compound; system; theory; remark; ground-state IAO charge of N [e]
Si3N4 on the polar planes of GaN; "N atom (bonded to 3 Si at 1.75 to 1.95 Å; 2.4 Å from the defect's centre; 3.6 Å into the amorphous Si3N4 from the interface at the N face (000-1) of GaN) at interstitial H (charge +1; 1.9 Å into the amorphous Si3N4 from the interface at the N face (000-1) of GaN) in a stack"; DFT-HSE06; one small model of the interface; -1.04
Al2O3 film on the GaN(0001) substrate; "N atom (bonded to 3 Ga at 1.92 to 1.93 Å; 2.2 Å from the defect's centre; 6.1 Å into the GaN from the interface at the N face (000-1) of GaN) (the lower in binding energy of 2 such) at a Ga vacancy (charge -1; spin moment 2 μB; 6.1 Å into the GaN from the interface at the Ga face (0001) of GaN) in a stack"; DFT-HSE06; "one small model of the interface; the glass has partly ordered"; -0.58